[r2SCAN+rVV10] C₈H₂₄Cl₂N₄ (P2₁/c, no. 14): m*h,b = 2.3 m₀, mh* at 13° from [10−1] = 13 m₀, mh* at 23° from [101] = 40 m₀
[r2SCAN+U] Fe1 O8 Rb1 S2 (P-3, no. 147): hole effective mass in the ab plane = 8.9 m₀, hole mass parallel to the c-axis = 4.7 m₀
[r2SCAN+rVV10] Fr5 O5 Pa1 (C2/m, no. 12): mh* (25° from c*) = 0.87 m₀, hole effective mass along [10−1] = 6.9 m₀, m*h,b = 7.7 m₀
[r2SCAN+U] Al1 H2 K1 Ni3 O12 Si3 (P1, no. 1): m* of holes at 10° from the a-axis = 2.2 m₀, hole effective mass mh* at 13° from the b* axis = 2.4 m₀
[DFT-r2SCAN] La2GeO4(CO3) (P-1): mh* at 19° from [111] = 1.9 m₀, mh* at 8° from [1−10] = 5.5 m₀, hole effective mass at 20° from the c axis = 9.8 m₀
[DFT-r2SCAN] Ca1 O7 Rb2 V2 (P2₁/c, no. 14): m*h,b = 4.3 m₀, m* of holes at 5° from the a-axis = 4.6 m₀, mh* (5° from c*) = 15 m₀
[r2SCAN+rVV10] Fr2TlAs (Amm2): mh* along a = 1.9 m₀, m*h,b = 2.0 m₀, hole mass parallel to the c-axis = 3.0 m₀
[r2SCAN+U] Fe1 K1 N1 O7 P1 (P-1, no. 2): mh* (3° from b) = 2.2 m₀, m* of holes at 2° from the a-axis = 19 m₀
[r2SCAN+U] Mo4 O11 (Pc, no. 7): m*h,b = 0.87 m₀, mh* along a = 1.3 m₀
[DFT-r2SCAN] NaPtAlO4 (Imma): m*h,b = 2.8 m₀
[r2SCAN+U] Mn4 O12 P3 (Cc, no. 9): hole effective mass at 4° from the c axis = 2.0 m₀, effective hole mass along a direction tilted 4° from the normal to the b–c plane = 30 m₀
[r2SCAN+rVV10] Li2 Se4 Sr1 Th1 (P2/m, no. 10): mh* at 17° from [101] = 0.48 m₀, m*h,b = 2.4 m₀, mh* at 13° from [10−1] = 3.0 m₀
[DFT-r2SCAN] Cs2 Hf2 O5 (C2/m, no. 12): effective hole mass along a direction tilted 13° from the normal to the b–c plane = 2.5 m₀, hole effective mass at 13° from the c axis = 3.5 m₀, m*h,b = 16 m₀
[DFT-r2SCAN] Mg2 S6 Sb1 Tl3 (C2/m, no. 12): hole effective mass perpendicular to the ab plane = 0.10 m₀, mh* along a = 1.2 m₀, m*h,b = 1.7 m₀
[r2SCAN+rVV10] C₇H₆N₂S₃ (P2₁/c, no. 14): mh* (16° from c*) = 0.80 m₀, m*h,b = 3.1 m₀, m* of holes at 16° from the a-axis = 4.8 m₀
[DFT-r2SCAN] O8 S2 Sn1 Sr1 (P-3, no. 147): hole effective mass in the ab plane = 2.2 m₀, hole mass parallel to the c-axis = 4.1 m₀
[r2SCAN+rVV10] KTlSiSeS2 (C2/m): m*h,b = 0.29 m₀, effective hole mass along a direction tilted 5° from the normal to the b–c plane = 6.5 m₀, hole effective mass at 5° from the c axis = 12 m₀
[r2SCAN+U] Ba3 Ce1 Fe2 O8 (P-3m1, no. 164): hole effective mass in the ab plane = 11 m₀, hole mass parallel to the c-axis = 5.5 m₀
[DFT-r2SCAN] KGdP₂O₇·2H₂O (P2₁/c, no. 14): hole mass parallel to the c-axis = 21 m₀, m*h,b = 30 m₀
[DFT-r2SCAN] Cu2 Ga2 S3 Te1 (C2, no. 5): mh* (25° from c*) = 0.36 m₀, m*h,b = 0.80 m₀, m* of holes at 25° from the a-axis = 1.8 m₀
[r2SCAN+rVV10] Ag1 S5 Se1 (P-1, no. 2): mh* at 3° from [110] = 0.53 m₀, mh* at 13° from [101] = 4.5 m₀, mh* at 10° from [1−1−1] = 6.7 m₀
[DFT-r2SCAN] Rb3CdPu2O9 (Cm): m*h,b = 6.5 m₀
[r2SCAN+rVV10] C₁₄H₁₂S₆ (C2/c, no. 15): m* of holes at 14° from the a-axis = 0.81 m₀, m*h,b = 2.3 m₀, mh* (14° from c*) = 5.0 m₀
[r2SCAN+U+rVV10] Br5 I1 Rb2 V1 (Imm2, no. 44): hole mass parallel to the c-axis = 0.69 m₀, m*h,b = 1.7 m₀, mh* along a = 1.9 m₀
[r2SCAN+rVV10] PdC₄N₂H₆Br₂ (P2₁/c, no. 14): m*h,b = 10 m₀, mh* at 16° from [10−1] = 14 m₀
[r2SCAN+rVV10] Ag1 Br5 Cd1 K2 (Cmc2₁, no. 36): mh* along a = 1.8 m₀, hole mass parallel to the c-axis = 4.7 m₀, m*h,b = 41 m₀
[DFT-r2SCAN] B6 Cl1 Na3 O10 (P2₁2₁2₁, no. 19): hole mass parallel to the c-axis = 38 m₀, mh* along a = 42 m₀
[r2SCAN+rVV10] Ba1 Fr1 S4 Sb1 (P2₁/m, no. 11): m*h,b = 0.34 m₀, hole mass parallel to the c-axis = 10 m₀
[DFT-r2SCAN] Ca1 O3 Pd1 (Cmcm, no. 63): hole mass parallel to the c-axis = 1.1 m₀, mh* along a = 3.2 m₀
[DFT-r2SCAN] Co1 Rb3 Rh2 S6 (C2/m, no. 12): m*h,b = 1.2 m₀, mh* along a = 1.3 m₀, hole effective mass perpendicular to the ab plane = 2.5 m₀
[DFT-r2SCAN] Cs4 O12 Pu3 Tl1 (C2/m, no. 12): mh* at 8° from [101] = 3.6 m₀, mh* at 2° from [10−1] = 7.1 m₀, m*h,b = 11 m₀
[DFT-r2SCAN] parsonsite (Pb₂UO₂(PO₄)₂): mh* (5° from b) = 1.2 m₀, effective hole mass along a direction tilted 13° from the normal to the b–c plane = 11 m₀, hole effective mass perpendicular to the ab plane = 41 m₀